Simulation summary

Bi2GaSbTe6, sheet, on the lattice of Bi2InSbTe6 by MS2 => ionization energy 5.09 eV
Sn2Ge3SiN8 (Pm) by PBE0@PBE => theoretical band gap 3.15 eV
ordered W0.5Mo0.5O3, sheet by HSEsol => theoretical direct band gap 3.411 eV
AuCu3-type LaBi3 by GGA-PBE => ν (Hill average) 0.407
ZrSnS2Se2, sheet, uniaxial Δa/a0 = +1%, with a the shortest lattice vector by GGA-PBEsol => cell length a 3.713 Å, length of lattice vector b 6.509 Å, average distance from each atom to its closest neighbor 2.590 Å, height difference Δz between the highest and lowest atoms 3.197 Å, d_min(Se–first shell) 2.683 Å, maximum first-shell bond length around selenium 2.733 Å
In4SbAs3 (P-43m) by r²SCAN => volume 30.2 Å³ per atom
niobium(V) oxide (I4/mmm) by GGA-PBEsol (remark: doubtful) => orientationally averaged effective hole mass (harmonic average) 1.421 m₀
In2GaSb3 (Imm2) by r²SCAN => volume 33.0 Å³ per atom
C40 niobium disilicide (P6422), (0001) in-plane biaxial strain of -1.2% by r²SCAN => strain perpendicular to the (0001) plane 0.399 %
V3Mn3Sn2 (Amm2) by SevenNet-l3i5 (machine-learned potential) => compression modulus 144 GPa
germanium diselenide, sheet by GGA-PBE => ionization energy 4.93 eV
InGaAl3As5 (R3m), (0001) in-plane biaxial strain of +1.5% by PET-MAD-S 1.6 (machine-learned potential) => volume 24.5 Å³ per atom